formula, symmetry, method, result, experimental value
spinel zinc gallium oxide, -, HSE, calculated Eg^dir 4.529 eV; optical transition energy (median) 11.59 eV, -
rock-salt TaC, Fm-3m, LAK, formation enthalpy -0.66 eV per atom, formation enthalpy -142.7 kJ/mol (298.15 K)